Computed values

gas-phase dissociative ionization e⁻ + n-C5H12 → CH3CHCH2CH2CH3⁺ + H + 2 e⁻, parent molecule: pentane by CCSD(T)//ωB97X-D3(BJ) => thermochemical threshold energy at 0 K 11.27 eV
MgO [Fm-3m], vacancy of Mg next to a vacancy of O, charge -1, spin 1/2, about C4v symmetry, nucleus: Mg with 5 O at 2.02 to 2.14 Å, 3.12 Å from the atom with the most spin, mean of 4 alike by PBEsol on HSE06 geometries (remark: the isotropic part lacks core polarization) => isotropic ²⁵Mg hyperfine coupling a -16.6 MHz, axial ²⁵Mg hyperfine coupling b (A∥ = a + 2b) -1.42 MHz
the gas-phase reaction Ni(CO)3(PH3) → Ni(CO)2(PH3) + CO by ωB97M-V//PBE0-D3(BJ) (remark: this method missed its lab check; unsure, as CCSD(T) disagrees) => bond dissociation enthalpy at 298 K 102.9 kJ/mol, Gibbs energy of reaction at 298 K and 1 bar 54 kJ/mol, Gibbs energy of reaction at 500 K and 1 bar 20 kJ/mol, Gibbs energy of reaction at 700 K and 1 bar -14 kJ/mol
Mo_5 on Ru(0001)-(2×2)-O (0.25 ML, hcp sites), lowest form found, unreacted with the surface by r2SCAN+rVV10 (remark: this method missed its lab check; a larger cell may hold a lower, longer shape; rests on an intact structure that is metastable against reacting with the surface; the slab's magnetism may be an artefact) => binding energy per atom against isolated adatoms (positive if bound) 0.84 eV, energy to detach one atom as an isolated adatom 1.07 eV, energy per atom relative to the bulk metal 1.45 eV, binding energy per atom against free atoms (positive if bound) 4.54 eV, energy to split into adsorbed clusters of 3 and 2 atoms 1.22 eV
amorphous Al2O3 with 7.2 OH per nm², H2 adsorbed on a full inhibitor layer of ethanethiol (bound by EtSH + OH* → C2H5S* + H2O; 4.5 per nm²), 1.11 nm² cell by optB88-vdW//r2SCAN+rVV10 (remark: r2SCAN+rVV10 missed its lab check on layers' densities and losses; one patch of a glass that a learned potential made; the slab has a lower form) => molecular adsorption energy (negative if bound) -0.07 eV
freestanding (011)-oriented Hf0.5Zr0.5O2 thin film 8 cation layers thick, cut from the ferroelectric orthorhombic Pca2_1 phase, polar axis c, Hf and Zr in alternate planes, with 3 H2O taken up on each face and 1 × (H⁺ taken off on the positive face and H⁺ added on the negative face) per 37 Å² cell by one-shot HSE06 on r2SCAN+rVV10 orbitals and geometries (remark: not checked against measurements; sensitive to the arrangement of H; the k-mesh can miss a band edge) => ionisation energy (polarization's positive face) 7.22 eV, ionisation energy (polarization's negative face) 6.39 eV, electron affinity (polarization's positive face) 1.45 eV, electron affinity (polarization's negative face) 0.62 eV, calculated band gap (counting any surface states) 5.77 eV
single Ni adatom on free-standing pristine monolayer 1H-WSe2 under 4% biaxial tensile strain by rev-vdW-DF2 on r2SCAN+rVV10 geometries (remark: the same calculation in r2SCAN+rVV10 missed its lab check) => binding energy (at its deepest site, against the free atom, positive if bound) 3.46 eV, energy relative to the free atom (at the transition state for passing through) -2.57 eV
one adsorbed Cu atom on the bare (10-10) surface of AlN by transition-state theory on rev-vdW-DF2 with r2SCAN+rVV10's prefactor (remark: the same calculation in r2SCAN+rVV10 missed its lab check on barriers) => rate per path of hopping in the easiest direction (25 °C) 5300 s⁻¹, rate per path of hopping in the easiest direction (100 °C) 330000 s⁻¹, rate per path of hopping in the easiest direction (250 °C) 3.7e+07 s⁻¹, rate per path of hopping in the easiest direction (400 °C) 5.1e+08 s⁻¹
second transition state in the aqueous cleavage of the Zn-O bond of Zn(OH)(H2O)2-OIn(OH)2(H2O) (a cluster model of an oxide of In, Ga, Zn or Sn, such as IGZO or ITO) by H2O2 (keeping its O-O bond), 3 further explicit waters, etchant at 1 mol/L, a path on which the metal first binds the new group; at this point: Zn-O breaks by ωB97M-V/SMD//B3LYP-D4 => Zn-O Wiberg bond order (bond to the leaving group) 0.04, intrinsic atomic orbital charge on the central Zn 1.55 e, intrinsic atomic orbital charge on the leaving O -0.95 e
a free-standing (111) film of 5 cation layers cut from rhombohedral (R3) HfO2, indexed on a 5.1 × 5.1 × 5.1 Å cell, with 1 × (OH⁻ added on the positive face and H⁺ added on the negative face) per 44 Å² cell, faces named by its polarization as cut by r2SCAN on r2SCAN+rVV10 geometries (remark: not checked against measurements; the film left that phase as it relaxed, and what it became depends on the search; sensitive to the arrangement of H) => vacuum level at the polarization's positive face minus that at its negative face 0.55 eV
indium gallium zinc oxide [R3m, No. 160], substitutional germanium impurity at the gallium site, with the pure elements as reservoirs by r2SCAN with HSE06 band edges (remark: not checked against measurements) => formation energy with Fermi level in mid gap 0.10 eV, most stable charge with Fermi level in mid gap 1 e
rhodium metal [Fm-3m, No. 225], Cr substituting for Rh at the (111) coherent twin boundary by r²SCAN (remark: this method missed its lab check) => change in the fault energy per 1% of sites (estimated for a dilute random solution) -4.3 mJ/m²
gaseous Rh(acac)(C2H4)2, name: (acetylacetonato)bis(ethylene)rhodium by ωB97M-V without VV10//ωB97X-D3(BJ) => dipole moment 1.35 D
wurtzite gallium(III) nitride, substitutional tantalum impurity at the gallium site, net spin 0 μB at charge +2 and 1 μB at charge +1 by HSE (remark: from an extrapolated curve; such barriers missed their lab check, and real ones can be far lower) => Marcus capture barrier (electron capture at charge +2) 0.06 eV, Marcus capture barrier (hole capture at charge +1) 2.06 eV
polar orthorhombic (Pca21) Hf0.5Zr0.5O2 with Al on 6.25% of the cation sites and W on 3.12% of the cation sites, stress-free, one quasi-random Zr15Hf14Al2WO64 cell, single domain, axis 1 the long one and 3 along the polarization as counted from fluorite by LDA (remark: not checked against measurements) => elastic constant C11 370 GPa, elastic constant C22 392 GPa, elastic constant C33 383 GPa, elastic constant C23 133 GPa, elastic constant C13 115 GPa, elastic constant C12 145 GPa
isolated slab with 5 metal-atom layers built from bulk P21/c ZrO2 in the (111) orientation, with 4 H2O taken up on each face per 49 Å² cell by PBEsol on r2SCAN+rVV10 geometries (remark: not checked against measurements) => energy relative to the bulk monoclinic (P21/c) phase and free H2O at 0 K -70.7 meV per cation
pair of neighboring Te vacancies in the same atomic plane of a freestanding GaTe monolayer by rev-vdW-DF2 (remark: such values missed their lab check) => transition level above valence band (-1/-2) 1.64 eV, transition level below conduction band (-1/-2) -0.18 eV, transition level relative to the vacuum level (-1/-2) -3.86 eV
the gas-phase dissociation CF3CH2CHF2⁻ (rearranged) → CHF2CH2⁻ (as loosely held pieces) + CF3, parent molecule: 1,1,1,3,3-pentafluoropropane by ωB97M-V//ωB97X-D3(BJ) (remark: not checked against measurements; the ion is at best metastable) => dissociation energy at 0 K 1.99 eV
ordered Ge0.25Si0.75 [P-4m2, No. 115], substitutional gadolinium impurity at the silicon site, an ordered alloy, on the 2g site with 2 Si + 2 Ge neighbours at a mean 2.38 Å by HSE (remark: a charge may not be stable; this method missed its lab check on levels) => zero phonon line (electron capture at charge 0) 0.48 eV
single tantalum adatom on suspended monolayer GaS without defects by RPBE on r2SCAN+rVV10 geometries (remark: not checked against measurements; a lower state that displaces an atom of the sheet isn't counted) => barrier to pass through the sheet from its deepest site 1.56 eV
atomic O adsorbed on Al-terminated RuAl(100) by rev-vdW-DF2 => shortest bond from adsorbate O to surface Al 1.78 Å
P segregated to the Σ11 (113)[1-10] symmetric tilt GB in face-centred cubic Ir, 1.17 solute atoms per nm² by r²SCAN (remark: this method missed its lab check) => segregation energy from its most stable site in bulk Ir (negative if bound) (most stable site) -0.98 eV
zincblende boron nitride, substitutional tantalum impurity at the boron site, charge +2, no free-carrier scattering by r2SCAN + T-matrix and Boltzmann transport (remark: this method missed its lab check on dopants that give free carriers; the defect's scattering is probably a little low) => lattice thermal conductivity at 300 K (1e17 defects/cm³) 805 W/(m K), lattice thermal conductivity at 300 K (1e18 defects/cm³) 770 W/(m K), lattice thermal conductivity at 300 K (1e19 defects/cm³) 596 W/(m K), lattice thermal conductivity at 300 K (1e20 defects/cm³) 240 W/(m K), lattice thermal conductivity at 300 K (1e21 defects/cm³) 50.7 W/(m K)
thermal ALD of TiSi2 on Si-terminated C54-TiSi2(111) from Ti(CH3)2Cp2, then SiH3CH3, doses: 10 Pa for 2 s then 100 Pa for 10 s, with 5 s purges by a mean-field microkinetic model on optB88-vdW//rev-vdW-DF2 (worse than guessing on published processes) (remark: this model missed its lab check; the model has no sink for the precursor's carbon, so any that stays limits growth; saturation is unsure, as dense layers rebuild the surface; no growth of TiSi2, with solid C favoured; that may be false, as this functional puts deposition too far uphill; not yet steady) => net Si growth per cycle (200 °C) 0.00 atoms/nm², net Ti growth per cycle (200 °C) 0.00 atoms/nm²
Y-doped, O-deficient tetragonal Hf0.5Zr0.5O2 (P42/nmc) with Y on 6.25% of cation sites and compensating vacancies on 1.56% of O sites, clamped to the polar phase's (001) plane at -1% biaxial strain, in its own lowest orientation, one quasi-random Hf15Zr15Y2O63 cell by r2SCAN+rVV10 => volume per cation site 33.26 Å³, mean in-plane stress (positive if tensile) -2.3 GPa
two-atom system of uncharged Al and Hg in free space, lowest electronic state found, spin-unrestricted by scalar-relativistic r2SCAN => net number of unpaired spins (1.2 Å apart) 3, net number of unpaired spins (1.3 Å apart) 1, net number of unpaired spins (1.4 Å apart) 1, net number of unpaired spins (1.5 Å apart) 1, net number of unpaired spins (1.6 Å apart) 1, net number of unpaired spins (1.8 Å apart) 1
gaseous MoO2ClI, name: chloroiododioxomolybdenum by r2SCAN-D4//ωB97X-D3(BJ) (remark: not checked against measurements; includes a large, rough spin-orbit shift) => adiabatic ionization energy 10.11 eV
Sr adatom on free-standing graphene with a H-passivated six-atom pore (one ring missing), one H on each of the 6 rim atoms by HSE06+rVV10 on r2SCAN+rVV10 geometries (remark: not checked against measurements; assumes that the spin changes freely) => barrier to pass through the sheet from where it lands 1.94 eV
aqueous-phase [CrO2(OH)2], tetrahedral, singlet by B3LYP-D4/C-PCM with no outer waters => O-H bond length of the most positive H 0.977 Å, zero-point energy 88.1 kJ/mol, coordination number of Cr 4
the first transition state in the aqueous cleavage of the Zn-O bond of Zn(OH)(H2O)2-OIn(OH)2(H2O) (a cluster model of an oxide of In, Ga, Zn or Sn, such as IGZO or ITO) by HCl, 3 further explicit waters, etchant at 1 mol/L, its parts already together, a path on which the metal first binds the new group; at this point: Zn-Cl forms by B3LYP-D4/C-PCM => Zn-O distance (bond to the leaving group) 1.966 Å, magnitude of the imaginary frequency 76 cm-1, Zn-Cl distance (forming bond) 3.043 Å, angle between the forming bond and the bond to the leaving group 75 degrees
monoclinic gallium(III) oxide, substitutional nitrogen impurity at the oxygen site, on the O site with 3 Ga neighbours at a mean 1.87 Å, net spin 1 μB at charge 0 and 0 μB at charge -1, in a metastable form at charge -1 by HISS (remark: such values missed their lab check) => relaxation energy (charge 0, from the geometry of charge -1) 1.17 eV, Huang Rhys factor (charge 0, from the geometry of charge -1) 25, effective phonon energy (charge 0, along the 0/-1 configuration coordinate) 42 meV, relaxation energy (charge -1, from the geometry of charge 0) 1.20 eV, Huang Rhys factor (charge -1, from the geometry of charge 0) 24, effective phonon energy (charge -1, along the 0/-1 configuration coordinate) 44 meV
hexagonal La2O3(0001) hydroxylated to 10.0 OH groups/nm², surface O atom (bonded to 4 La; 2.4 Å below the surface's top heavy atom; one of 5 alike) by r2SCAN on r2SCAN+rVV10 geometries (remark: one of several forms of this termination; the surface is metastable, as it has a lower form; a little less sure, as it converged slowly) => Bader charge of O (with the core hole, counting its charge) -0.84 e